## low-density amorphous InGaZnO4 (5.24 g/cm³), In atom (with a share of the trapped electrons; neighbours O at 2.06, 2.09 and 2.25 Å; nearest metal In at 2.76 Å; 2.13 Å from the defect) at an O vacancy holding one H (charge -1; as H on metal; the missing O was bonded to 2 In and 2 Zn; nearest metals In at 1.5 Å, In at 2.1 Å, Zn at 2.5 Å, Zn at 2.6 Å and Ga at 3.9 Å)
HSE06 ΔSCF on r2SCAN geometries results
remark: not checked against measurements; a learned potential made the glass; metals trap two of the electrons, and in HSE06 such forms are almost never as stable as charge +1; without the cell's charged background, about 0.2 eV higher per unit of positive charge
core-level In 3d binding-energy shift (relative to its element's mean in the defect-free film): 0.27 eV

## surface step CH2CHC* + O* → CH2CC* + OH* on the (211) face of iridium
r2SCAN+rVV10//rev-vdW-DF2 results
remark: not checked against measurements
reaction energy (each species adsorbed separately): -0.18 eV

## a-InGaZnO (In:Ga:Zn = 1:1:2), O atom (bonded to 1 In, 1 Ga and 1 Zn at 1.89 to 2.03 Å), sample 4, generated by quenching, no defect introduced
HSE06 on r2SCAN geometries results
remark: such values missed their lab check; a learned potential made the glass
quadrupole coupling C_Q of ¹⁷O: 4.46 MHz

## hafnium oxide (space group No. 29), silver interstitial (Ag_i)
r2SCAN results
Bader charge of the Ag atom (defect charge +3): 1.05 e
Bader charge of the Ag atom (defect charge +2): 0.82 e
Bader charge of the Ag atom (defect charge +1): 0.53 e
Bader charge of the Ag atom (defect charge -1): -0.25 e

## (CH3)3CNH2 on the Si-terminated (10-12) surface of TaSi2
rev-vdW-DF2 results
remark: this method missed its lab check
adsorption energy (negative if bound): -1.16 eV
formation energy (against CH4(g), NH3(g) and H2(g)): 1.44 eV

## the gas-phase insertion CrO2Cl2 + SiH2 → CrO2(SiH2Cl)Cl
PW6B95-D3(BJ) on a saddle from the learned potential OrbMol-v2 results
remark: not checked against measurements; DFT didn't confirm this saddle
transition-state electronic energy relative to the separated reactants (singlet path, step 1 of 2): -97.5 kJ/mol
transition-state electronic energy relative to the separated reactants (singlet path, step 2 of 2): -240.5 kJ/mol

## La3Os (space group No. 62), crystal structure from r2SCAN, cell edges c, a, b in order of increasing length
LAK results
ballistic conductance per area (across the (111) plane): 0.209 ×10¹⁵ S/m²

## SiH2F2* → SiHF2* + H* on the Si-terminated Mo3Si(110) surface
rev-vdW-DF2 results
remark: this method missed its lab check; no saddle was found on the path; the top lies below the separated reactants or products
energy of the proposed path's top above the adsorbed reactant: 0.22 eV
energy of the proposed path's top relative to the gas-phase reactant: -1.24 eV

## bare wurtzite ZnO(10-10), etch step COF2(g) → COF (on 1 O and 1 Zn) + F (on 2 Zn) (COF2 breaking its C-F bond), 1.34 nm² cell
rev-vdW-DF2//r2SCAN+rVV10 results
remark: not checked against measurements; the path starts from an adduct; the saddle covers only a later part of the step
activation barrier (from the adsorbed state): 0.16 eV
transition-state energy (relative to the separated reactants): -1.04 eV

## amorphous SiO2 with 4.1 OH per nm², reaction O-H* + O-SiHCl2* → (O)2SiHCl* + HCl (later ligand exchange; following O-H* + SiHCl3 → O-SiHCl2* + HCl; the grafted Si is bonded to one O of the surface), 1.45 nm² cell
r2SCAN+rVV10 results
remark: this method missed its lab check on barriers; one patch of a glass that a learned potential made
activation barrier: 1.07 eV
reverse barrier (from the adsorbed products): 1.13 eV
overall barrier (largest rise from any state to a later one, desorption included): 1.07 eV

## antipolar orthorhombic (Pbca) HfO2 with In on 12.5% of the cation sites and Ta on 12.5% of the cation sites, stress-free, one quasi-random Hf24In4Ta4O64 cell
r2SCAN results
remark: not checked against measurements
shortest edge of the pseudocubic cell: 5.000 Å
middle edge of the pseudocubic cell: 5.063 Å
longest edge of the pseudocubic cell: 5.222 Å

## amorphous In-Ga-Zn oxide (In:Ga:Zn = 2:1:2), O atom (neighbours Zn at 1.95 Å (which has 4 O), In at 2.09 Å (6 O), In at 2.20 Å (6 O)), defect-free, quenched sample 3, 1 eV broadening, energy scale calibrated to ZnO's measured peak
LAK with a full core hole on r2SCAN geometries results
remark: such values missed their lab check; a learned potential made the glass
onset of the O K-edge absorption (where the cross-section reaches 0.25 Mb): 531.19 eV
centroid of the O K-edge absorption (over 528 to 548 eV): 538.23 eV
peak energy of the O K-edge absorption (1st of 4 peaks): 533.1 eV
peak energy of the O K-edge absorption (2nd of 4 peaks): 535.8 eV
peak energy of the O K-edge absorption (3rd of 4 peaks): 538.3 eV
peak energy of the O K-edge absorption (4th of 4 peaks): 540.7 eV

## hydrolytic cleavage of the hafnium–oxygen bond of the HfO2 model compound Hf(OH)3-OHf(OH)3 by H2O in an aqueous medium, hydrolysis in pure water, 3 additional explicit water molecules
PBE0-D3(BJ)/SMD//B3LYP-D4 results
remark: this method missed its lab check; the metal has fewer neighbors than in many solids, so may react far more easily than its film; the metal may hold too few waters; ωB97M-V's barriers on metals are below measured ones; forms with a further bridge, which can be much lower, were left out
Gibbs energy barrier at 25 °C (largest rise from the reactants or any minimum reached first): 59.5 kJ/mol
log10 of the Eyring rate per bond in s⁻¹ (25 °C, in pure water): 2.4

## amorphous HfO2 and amorphous SiO2 between TiN(001) electrodes with 1.7 more O per nm², O atom (bonded to 4 Hf at 2.09 to 2.58 Å; 2.4 Å from the defect's centre; 4.0 Å into the amorphous HfO2 from the electrode's outer plane) at an O vacancy (4.5 Å into the amorphous HfO2 from the electrode's outer plane) in a stack
LAK ΔSCF on r2SCAN geometries results
remark: atoms' shifts narrowly missed their lab check; one small model of the interface; a lower structure may be missing; the shift's zero is unsure by a few tenths of an eV
core-level O 1s binding-energy shift (relative to the mean line 3 to 5.5 Å from the metal in the amorphous HfO2 without the defect): -0.10 eV

## polar o-HfO2 with 6.25% of the cations replaced by Dy and 1.56% of the O sites left vacant as compensation, fully relaxed, one Hf30Dy2O63 special quasirandom structure (SQS), single-domain, x_1 along the long axis and x_3 along P, with P referenced to fluorite
PBEsol results
remark: not checked against measurements
piezoelectric constant e33: -1.29 C/m²
piezoelectric constant e31: -1.33 C/m²
piezoelectric constant e32: -1.35 C/m²
piezoelectric constant e15: -0.19 C/m²
piezoelectric constant e24: 0.65 C/m²

## amorphous In-Ga mixed oxide with a molar In-to-Ga ratio of 1:1, O atom (of a hydroxyl; neighbours In at 2.13 Å (which has 5 O), In at 2.26 Å (6 O), In at 2.56 Å (6 O); H at 0.979 Å; 0.98 Å from the defect) at interstitial H (charge -1; as a hydroxyl; nearest metals In at 2.7 Å, In at 2.7 Å, Ga at 2.9 Å, In at 3.0 Å and In at 3.0 Å)
HSE06 ΔSCF on r2SCAN geometries results
remark: a learned potential made the glass; metals trap two of the electrons, and in HSE06 such forms are almost never as stable as charge +1; without the cell's charged background, about 0.2 eV higher per unit of positive charge
core-level O 1s binding-energy shift (relative to its element's mean in the defect-free film): 1.04 eV

## gas-phase negative ion formation via e⁻ + MoSCl4 → MoSCl3 + Cl⁻
B2GP-PLYP-D3(BJ)//ωB97X-D3(BJ) results
remark: not checked against measurements
thermochemical threshold energy at 0 K: -1.05 eV

## (001)-oriented rock-salt SrO/BaO superlattice, (m, n) = (1, 1) cation layers, stress σ = 0, space group P4mm
PBEsol results
remark: not checked against measurements
lowest zone-center optical phonon (8-atom cell, no LO-TO splitting): 82 cm-1
highest zone-center optical phonon (8-atom cell, no LO-TO splitting): 267 cm-1

## titanium disilicide (space group No. 70), free-standing 1.7 nm thick (001) film, a < b < c setting, 8 atomic planes, ordered O adatoms on the top face, coverage 5.1 nm⁻²
r2SCAN results
density of states at the Fermi level (per atom of the conductor): 0.393 states/(eV atom)

## Co-decorated (10-11)[1-210] symmetric tilt grain boundary in hcp Ru, 1.52 at/nm² of solute
PBEsol results
remark: the same calculation in r2SCAN missed its lab check
segregation energy from its most stable site in bulk Ru (negative if bound) (most stable site): -0.44 eV

## hydroxylated hexagonal La2O3(0001) surface with 10.0 OH/nm², reaction O-H* + O-Hf(NEtMe)3* → (O)2Hf(NEtMe)2* + HNEtMe (later ligand exchange; following O-H* + Hf(NEtMe)4 → O-Hf(NEtMe)3* + HNEtMe; the grafted Hf is bonded to one O and one OH of the surface), surface cell area 1.20 nm²
r2SCAN+rVV10 results
length of the new Hf-O bond in the product: 1.95 Å

## the fourth transition state in the aqueous cleavage of the Si-N bond of Si(NH2)(OH)2-NH2 (a cluster model of silicon nitride) by water, 3 further explicit waters, in pure water, associative path; at this point: Si-N breaks
ωB97M-V/SMD//B3LYP-D4 results
Si-N Wiberg bond order (bond to the leaving group): 0.19
intrinsic atomic orbital charge on the central Si: 1.85 e
intrinsic atomic orbital charge on the leaving N: -0.82 e

## a free-standing (001) film of 4 cation layers cut from α-PbO2-type (Pbcn) TiO2, indexed on a 4.5 × 5.5 × 4.9 Å cell, bare
HSE06 on r2SCAN+rVV10 geometries results
remark: this method missed its lab check; the k-mesh can miss a band edge
ionisation energy (from the bulk band edge, mean of both faces): 8.17 eV

## the reaction Co(Cp)* → Co(cyclo[CCHCHCHCH])* + H* on Al/Co-terminated CoAl(110)
optB88-vdW//rev-vdW-DF2 results
remark: the same calculation in rev-vdW-DF2 missed its lab check
activation barrier from the adsorbed reactant: 1.20 eV

## In_Ta in a-Ta36Si14N50, mean across local environments, one per site
PBEsol on r2SCAN geometries results
remark: not checked against measurements; a learned potential made the glass; other atoms move most in some hops; some hops differ from the host atom's; only 1 site gave a value; sites were chosen for an easy hop of the host's atom
activation energy of the vacancy hop relative to Ta's own (barrier difference less binding): -1.40 eV

## β-Si3N4(0001) with 6.0 NH2 and 6.0 NH per nm², N atom (in C9H17HfN2; bonded to 2 C and Hf; accepting an H bond from N; one of 2 alike) of the adsorbed product of the step N-H* + HfCp(NMe2)3 → N-Hf(C5H5)(NMe2)2* + HNMe2, coverage 0.67 per nm²
PBEsol ΔSCF on r2SCAN+rVV10 geometries results
remark: not checked against measurements; the product may have lower forms
core-level N 1s binding-energy shift (relative to N bonded to 2 C and Hf in gaseous HfCp(NMe2)3): -1.02 eV

## Si–N hydrolysis at Si(OH)2-NH in cyclic Si(OH)2NH(SiH2NH) (silicon nitride cluster model, aq, H3PO4-assisted), 3 additional explicit H₂O, etchant at 1 mol L⁻¹, associative reaction path
LC-ωPBE-D3(BJ)/SMD//B3LYP-D4 results
remark: this method missed its lab check; the change with temperature is unreliable; ωB97M-V's Si-N barriers are far below those from measured etch rates
log10 of the Eyring rate per bond in s⁻¹ (80 °C, 1 mol/L of etchant): 9.4
log10 of the Eyring rate per bond in s⁻¹ (160 °C, 1 mol/L of etchant): 8.3

## Mo(110)-(2×1)-O (θ = 1/2, 3-fold hollow sites), C atom (bonded to H and 2 C; C-C 1.39 to 1.46 Å) of intact adsorbed MgCp2, adsorbed at an areal density of 0.89/nm²
r2SCAN+rVV10 results
remark: partly dissociated, with a bond stretched by over 18%
bond length C-H: 1.08 Å
height above the adsorbate-free surface's top heavy atom: 1.7 Å

## amorphous RuO2 film on Ru(0001) bearing 3.8 OH/nm² (model of the native oxide on Ru), reaction Ru(tmm)(CO)3 → Ru(CO)3* + tmm* (Ru(tmm)(CO)3 = tricarbonyl(trimethylenemethane)ruthenium), 1.57 nm² surface unit cell, gas-phase pressure of 10 Pa
transition-state theory on r2SCAN+rVV10 results
remark: this method missed its lab check on sticking probabilities; includes a change of the surface's moments; one patch of a glass that a learned potential made; the adsorbed molecule has a nearly broken bond; the product can fall back, so it assumes a further step that takes 1 s; with estimated vibrations
log10 of the net rate per site in s⁻¹, ignoring competing reactions (150 °C): -11.6
log10 of the net rate per site in s⁻¹, ignoring competing reactions (250 °C): -9.7
log10 of the net rate per site in s⁻¹, ignoring competing reactions (350 °C): -9.4
log10 of the net rate per site in s⁻¹, ignoring competing reactions (450 °C): -10.0

## amorphous In-Ga mixed oxide with a molar In-to-Ga ratio of 1:2, O atom (bonded to 1 In and 3 Ga; 3.87 Å from the defect) at an O vacancy holding two H (charge 0; as two H on metals; the missing O was bonded to 1 In and 2 Ga; nearest metals Ga at 1.9 Å, In at 2.4 Å, In at 3.1 Å, Ga at 3.3 Å and Ga at 3.4 Å)
r2SCAN results
remark: not checked against measurements; a learned potential made the glass; includes a lasting rearrangement of the glass; with the core hole its sign may differ
initial-state O 1s binding-energy shift (relative to its element's mean in the defect-free film): 0.08 eV
initial-state O 1s binding-energy shift (relative to the same atom without the defect): 0.21 eV

## near-interface C dangling bond with three Si neighbours in SiO2 on the polar 4H-SiC surfaces, 0.8 Å into the 4H-SiC from interface 2, the C face, (000-1), of 4H-SiC against SiO2, total charge 0, reaction: among the atoms of C• + HCl, a step that breaks Cl-H and forms Si-Cl and O-H
r2SCAN results
remark: one path at one site in one model; a more direct path may be much lower; not checked against measurements
forward barrier: 1.61 eV
reverse barrier: 0.31 eV

## a-InGaZnO (In:Ga:Zn = 3:1:1), O atom (bonded to 3 In and 1 Zn; 3.61 Å from the defect) at an O vacancy (charge 0; the missing O was bonded to 1 In and 3 Zn; nearest metals In at 1.2 Å, Zn at 2.0 Å, Zn at 2.4 Å, Zn at 2.8 Å and Zn at 3.3 Å)
HSE06 on r2SCAN geometries results
remark: such values missed their lab check; a learned potential made the glass
quadrupole coupling C_Q of ¹⁷O: 2.78 MHz